We ran r2SCAN+rVV10 on hydroxyl-terminated monoclinic HfO2(001) with 7.6 bridging OH/nm², loaded with 0.9 HCl/nm² (1.05 nm² cell) (remark: from a provisional projection) and found that its mean ICOHP per Cl-Hf bond, added Cl with 1 Hf neighbors is -3.30 eV and its ICOBI_avg (Cl–Hf) for added Cl with 1 Cl–Hf bonds is 0.50.